Calculated properties

UppASD on a fit to orders in HSE06 run on LaMoO₃ (No. 62), couplings: orders-hse06, transition: Néel, kelvin: 300 finished: frequency of the highest magnons at 300 K = 20.4 THz, width of the highest magnons' line at 300 K = 1.7 THz, Néel temperature that the spin dynamics takes = 660 K